{"compound": "orthorhombic CuPSe", "space_group": "Pmn21", "method": "HSE", "ΔE_f [eV per atom]": 0.05}
{"compound": "orthorhombic CaSn3Se4", "space_group": "Cmmm", "method": "HSE", "ΔE_f [eV per atom]": -0.83}
{"compound": "BaSrLa2Au8", "space_group": "Immm", "method": "HSE", "ΔE_f [eV per atom]": -0.76}
{"compound": "ScRhAgAu", "space_group": "Pmmm", "method": "rev-vdW-DF2", "remark": "doubtful: it includes the strain energy of another functional's geometry", "ΔE_f [eV per atom]": -0.59}
{"compound": "cubic BaSrMg4", "space_group": "F-43m", "method": "HSE", "remark": "doubtful: it includes the strain energy of another functional's geometry", "ΔE_f [eV per atom]": -0.10}
{"compound": "triclinic Cu2TlAlS3Se", "space_group": "P1", "method": "r2SCAN+D3(BJ)+SOC", "ΔE_f [eV per atom]": -0.63}
{"compound": "tetragonal Nb4Si3GeS4", "space_group": "I-42m", "method": "r2SCAN+D3(BJ)", "ΔE_f [eV per atom]": -0.84}
{"compound": "tetragonal CaMg2Hg2", "space_group": "I4/mmm", "method": "r2SCAN+rVV10", "ΔE_f [eV per atom]": -0.36}
{"compound": "monoclinic Sb2Se2BrCl", "space_group": "Cm", "method": "PET-OMat-S+D3(BJ) (machine-learned potential)", "ΔE_f [eV per atom]": -0.60}
{"compound": "monoclinic Sr2Mg2Pt2Si3Ge", "space_group": "C2", "method": "HSE", "ΔE_f [eV per atom]": -0.67}
{"compound": "Zn6InSn", "space_group": "P-6m2", "method": "AM05", "ΔE_f [eV per atom]": 0.14}
{"compound": "trigonal VTi2SiC4", "space_group": "P3m1", "method": "AM05", "ΔE_f [eV per atom]": 0.00}
{"compound": "HfAl2Mn3", "space_group": "P4/mmm", "method": "r2SCAN+rVV10", "ΔE_f [eV per atom]": -0.25}
{"compound": "tetragonal Ti2Pt2SnSi", "space_group": "P-4m2", "method": "vdW-DF-C09", "remark": "doubtful: it includes the strain energy of another functional's geometry", "ΔE_f [eV per atom]": -0.83}
{"compound": "trigonal Pb2SnS2Te", "space_group": "P3m1", "method": "r²SCAN", "ΔE_f [eV per atom]": -0.52}
{"compound": "cubic MgTiRhIn", "space_group": "F-43m", "method": "HSE", "ΔE_f [eV per atom]": -0.51}
{"compound": "Mg4CuAg", "space_group": "P4/mmm", "method": "MACE-MPA-0 (machine-learned potential)", "ΔE_f [eV per atom]": -0.11}
{"compound": "monoclinic SnPbGeTe3", "space_group": "Cc", "method": "DFT-LDA", "remark": "doubtful: it includes the strain energy of another functional's geometry", "ΔE_f [eV per atom]": -0.22}
{"compound": "trigonal MgZnInSn", "space_group": "P3m1", "method": "optB86b-vdW", "ΔE_f [eV per atom]": 0.02}
{"compound": "tetragonal Zr3ZnAl2", "space_group": "P4/mmm", "method": "r²SCAN", "ΔE_f [eV per atom]": -0.42}
{"compound": "monoclinic AgCuIn2S2Te2", "space_group": "C2", "method": "GGA-PBEsol", "ΔE_f [eV per atom]": -0.31}
{"compound": "rhombohedral SnSi13", "space_group": "R3m", "method": "r2SCAN+rVV10", "ΔE_f [eV per atom]": 0.05}
{"compound": "monoclinic Ti4Ga3Si5", "space_group": "Cm", "method": "HSE", "ΔE_f [eV per atom]": -0.51}
{"compound": "monoclinic CuAgCdSiS2Te2", "space_group": "C2", "method": "DFT-LDA", "remark": "doubtful: it includes the strain energy of another functional's geometry", "ΔE_f [eV per atom]": -0.27}